DFT results

When a metal with a share of the trapped electrons at interstitial H (charge -1; with two electrons trapped on metals) in amorphous In-Ga-Zn oxide (In:Ga:Zn = 1:4:1) is calculated with HSE06 ΔSCF on r²SCAN geometries (remark: not checked against measurements; a learned potential made the glass; some sites may ionize in a larger cell; some sites include a lasting rearrangement of the glass; most sites are probably less stable than at charge +1), the scatter (1σ) of the core-level Zn 2p binding-energy shift (over 6 sites where that is Zn) is 0.22 eV.